Simulation summary

At the PBEsol level, the (100) surface of MoRh2Cu [I4/mmm] (7.7 Å film) shows a surface energy of 2.81 J/m².